| Formula | Symmetry | Method | Bulk elastic modulus [GPa] |
|---|---|---|---|
| MgCd3Te4 | Amm2 | r2SCAN+rVV10 | 42 |